We ran hybrid DFT (HSE06) on O vacancy with added N near the amorphous HfO2/amorphous In3GaZn2O8 interface (at a depth of 0.5 Å in amorphous In3GaZn2O8 from interface 2) (remark: one site in one model; shallow levels aren't counted; the defect moves or rebonds away from this site; includes a wider rearrangement of the stack; a more oxidized form may be more stable) and found that its stable charge with the Fermi level at the VBM of amorphous In3GaZn2O8 is 5 e.